* isolated system of one neutral titanium atom and one neutral technetium atom, lowest electronic state found, interaction energy divided by the bare nuclear Coulomb repulsion: scalar-relativistic r2SCAN (remark: not checked against measurements) screening function (0.6 Å apart) 0.0402, screening function (0.7 Å apart) 0.0269, screening function (0.8 Å apart) 0.0173
* TiI3 + CH3I abstraction channel of the gas-phase TiI4 + CH3 reaction: ωB97X-D3(BJ) Hirshfeld charge on the Ti in the first product 0.28 e, C-I distance (new bond in the second product) 2.12 Å, C-I Mayer bond order (new bond in the second product) 1.05, Hirshfeld charge on the C in the second product -0.12 e
* amorphous mixed oxide of indium, gallium and zinc in the atomic proportions 10:1:1, In atom (with a share of the trapped electrons; neighbours O at 2.12, 2.13, 2.15 and 2.35 Å; nearest metal Zn at 3.00 Å; 2.68 Å from the defect) at interstitial H (charge -1; as a hydroxyl; nearest metals In at 2.6 Å, In at 2.7 Å, In at 2.7 Å, In at 2.8 Å and In at 2.9 Å): DFT-r2SCAN (remark: such values missed their lab check, which had only other elements; a learned potential made the glass; it may ionize in a larger cell; metals trap two of the electrons, and in HSE06 such forms are almost never as stable as charge +1) quadrupole coupling C_Q of ¹¹⁵In 136 MHz, field-gradient asymmetry η 0.50
* cleavage of the Si–N bond of Si(NH2)2-NH in cyclic Si(NH2)2NH(SiH2NH), a cluster model for silicon nitride, by aqueous HF2⁻, associative pathway, 3 additional explicit waters, etchant concentration 1 mol/L: B3LYP-D4/C-PCM (remark: this method missed its lab check; ωB97M-V's Si-N barriers are far below those from measured etch rates) Gibbs energy rise at 25 °C (between the two points that set ωB97M-V's barrier) 39.6 kJ/mol
* α-cristobalite SiO2(101) surface with 4.9 single silanols/nm², etch step (*O)3SiBr + H2O(g) → (*O)3Si(OH) + HBr(g) (H2O replacing Br), cell area 1.63 nm²: transition-state theory on r2SCAN+rVV10 (remark: this method missed its lab check on barriers; a higher saddle may lie on the way) log10 of the rate of crossing the barrier in s⁻¹ (from the gas at 1 Torr, per free site, 25 °C) -5.6, log10 of the rate of crossing the barrier in s⁻¹ (from the gas at 1 Torr, per free site, 250 °C) -2.7, log10 of the rate of crossing the barrier in s⁻¹ (from the gas at 1 Torr, per free site, 600 °C) -1.1, log10 of the rate constant of crossing the barrier in s⁻¹ (from the adsorbed state, 25 °C) -5.2, log10 of the rate constant of crossing the barrier in s⁻¹ (from the adsorbed state, 250 °C) 1.8, log10 of the rate constant of crossing the barrier in s⁻¹ (from the adsorbed state, 600 °C) 5.5
* Rh (Fm-3m), Pd solute atom at an Rh lattice site, coherent TB on (111),: DFT-r2SCAN Bader charge of Pd (on the site nearest the fault plane) -0.10 e, distance from Pd to its nearest atom (on the site nearest the fault plane) 2.705 Å, Bader charge of Pd (far from the fault) -0.09 e, distance from Pd to its nearest atom (far from the fault) 2.706 Å, relaxation volume (far from the fault) 1.1 Å³
* pristine TiN(100), O atom (bonded to C and Si, and to Ti of the surface) of intact adsorbed SiMe3(OMe), at a coverage of 0.86/nm²: r2SCAN on r2SCAN+rVV10 geometries Bader charge of O (ground state) -1.39 e
* diamond cubic Si (Fd-3m), C on Si's site next to a vacancy of Si, charge -1, spin 1/2, about Cs symmetry, nucleus: Si with 4 Si at 2.36 Å, 5.91 Å from the atom with the most spin, mean of 2 alike: PBEsol on HSE06 geometries net spin on the atom (in its Voronoi cell) 0.016 electrons
* Si-terminated C49-TiSi2(021) slab (cell edges a < c < b) with adsorbed SiBr2Cl2: rev-vdW-DF2 zero-point energy change on adsorption 0.02 eV, net Bader charge on the adsorbate -0.04 e, work function change on adsorption (one adsorbate per 1.36 nm²) -0.04 eV, highest harmonic wavenumber of the adsorbate 579 cm-1
* rutile TiO2 with 1 N for O and 1 F for O in 16 formula units, lowest arrangement found, stress-free, space group Fmm2, the ideal rutile cell's axes a ≤ b: PBEsol on r2SCAN+rVV10 geometries (remark: not checked against measurements) mean Born effective charge of Ti along a 6.10 e, mean Born effective charge of Ti along b 6.10 e, mean Born effective charge of Ti along c 7.39 e, mean Born effective charge of O along a -3.07 e, mean Born effective charge of O along b -3.07 e, mean Born effective charge of O along c -3.73 e
* amorphous Si3N4 with surface densities of 4.3 NH2 and 4.3 NH per nm², reaction [C6H3N3]H* + RuO4 → [C6H3N3]ORuO2(OH)* at a full inhibitor layer of benzotriazole (bound by benzotriazole + NH2* → C6H4N3* + NH3; 3.4 per nm²), surface cell area 1.16 nm²: r2SCAN+rVV10 (remark: not checked against measurements; its edge-sharing tetrahedra may be unusually reactive; one patch of a glass that a learned potential made; the slab has a lower form) transition-state energy (relative to the separated reactants) 0.29 eV, activation barrier (from the adsorbed state) 1.03 eV, reaction energy (from the separated reactants to the adsorbed products) -1.55 eV
* gas-phase dissociative ionization e⁻ + V(OiPr)2 → V(OiPr) + OiPr⁺ (rearranged) + 2 e⁻: B2GP-PLYP-D3(BJ)//ωB97X-D3(BJ) (remark: not checked against measurements) thermochemical threshold energy at 0 K 10.62 eV
* ligand-exchange intermediate for TiF4(g) + Al(CH3)2Cl(g) → TiClF3(g) + Al(CH3)2F(g), singlet state, after bond formation but before bond cleavage: ωB97X-D3(BJ) Ti-F distance (bond that the reaction breaks) 2.03 Å, Ti-F Mayer bond order (bond that the reaction breaks) 0.39, Al-Cl distance (bond that the reaction breaks) 2.34 Å, Al-Cl Mayer bond order (bond that the reaction breaks) 0.52, Ti-Cl distance (bond that the reaction forms) 2.38 Å, Ti-Cl Mayer bond order (bond that the reaction forms) 0.70
* SiI3OCH(CH2N(CH3)2)(CH3)/Si-terminated NiSi2(111): detailed balance with unit sticking on optB88-vdW//rev-vdW-DF2 (remark: the same calculation in rev-vdW-DF2 missed its lab check on binding energies) log10 of the desorption rate constant in s⁻¹ (200 °C) 4.5, log10 of the desorption rate constant in s⁻¹ (300 °C) 7.1, log10 of the desorption rate constant in s⁻¹ (400 °C) 8.9
* surface-bound CH2CCHCHCHCHCHCH on aluminum-terminated θ-CuAl2(001): RPBE//rev-vdW-DF2 (remark: the same calculation in rev-vdW-DF2 missed its lab check) formation energy (against CH4(g) and H2(g)) 10.20 eV
* As-site-doped GaAs (F-43m) with 6.9×10²⁰ Ge atoms per cm³ (3.12% of that sublattice), periodically repeated neutral dopants, lattice constants fixed at the undoped r2SCAN values, no SOC: LAK on r2SCAN geometries (remark: not checked against measurements) Fermi level below the valence band edge 0.207 eV, Fermi level below the conduction band edge 1.555 eV
* gas-phase reaction H2O + SiH(NH2)3 → H2 + Si(OH)(NH2)3, second reactant: a molecular model of a hydride on nitride; surface modeled: silicon nitride: ωB97X-D3(BJ) activation entropy at 298 K and 1 bar (from separated reactants, singlet path) -160.1 J/(mol K), zero-point contribution to the activation enthalpy (from separated reactants, singlet path) 1.8 kJ/mol
* TiAl (P4/mmm), C at a vacancy trap on the Ti sublattice, C coordination: 2 Al + 3 Ti, vacancy E_f included, C ref.: CH4 with H2 evolved, Ti ref.: pure element: r2SCAN+rVV10 on rescaled r2SCAN geometries (remark: not checked against measurements; run without spin, though r2SCAN would give the crystal moments; a site further from the vacancy may bind it more) solution energy (without zero-point energy) 2.98 eV, solution energy (with zero-point energy from r2SCAN) 2.42 eV
* gas-phase reaction AlMe2(nPr) → AlHMe2 + propene: PBE0-D3(BJ) (remark: the same calculation in ωB97M-V missed its lab check; the saddle lies below the separated products) activation enthalpy at 298 K (one step) 109.4 kJ/mol, activation entropy at 298 K and 1 bar (one step) -24 J/(mol K)
* fluorinated alpha-Al2O3(0001), 15.3 F/nm², ligand transfer F* + NbCl5 → Cl* + NbFCl4, which hands Cl to a top Al atom (originally bonded to 3 O and 3 F), 1.37 nm² supercell: RPBE//r2SCAN+rVV10 (remark: not checked against measurements) adsorption energy before reaction (negative if bound) 0.35 eV, reaction energy (from the separated reactants to the separated products, in the surface's lowest form found) 1.03 eV
* [Ru(NH3)4(H2O)2]2+ cation in aqueous media, octahedral structure, 2S + 1 = 1: ωB97M-V/SMD//B3LYP-D4 with no outer waters lowest Wiberg bond order from Ru to ammonia 0.36, highest Wiberg bond order from Ru to ammonia 0.43, Wiberg bond order from Ru to water 0.23
* HCHO adsorbed on the Ru(10-15) surface: rev-vdW-DF2 shortest bond from adsorbate C to surface Ru 2.12 Å, shortest bond from adsorbate O to surface Ru 1.93 Å, longest C-H bond length within the adsorbate 1.11 Å, C-O bond length within the adsorbate 1.38 Å
* amorphous mixed oxide of indium, gallium and zinc in the atomic proportions 2:3:1, Ga atom (bonded to 4 O at 1.80 to 1.89 Å) (the lower in coupling of 2 such), defect-free quenched configuration #1: LAK on r2SCAN geometries (remark: such values missed their lab check; a learned potential made the glass) quadrupole coupling C_Q of ⁷¹Ga 14.6 MHz
* hexagonal close-packed Os, r2SCAN lattice parameters and atomic positions: LAK + Boltzmann transport with a constant mean free path (remark: the same calculation in r2SCAN missed its lab check; the mean Hall coefficient's sign depends on the scattering that is assumed) ordinary weak-field Hall coefficient at 295 K (negative if electron-like) (field along a) 0.089 ×10⁻¹⁰ m³/C, ordinary weak-field Hall coefficient at 295 K (negative if electron-like) (field along c) -0.576 ×10⁻¹⁰ m³/C, ordinary weak-field Hall coefficient at 295 K (negative if electron-like) (averaged over directions) -0.133 ×10⁻¹⁰ m³/C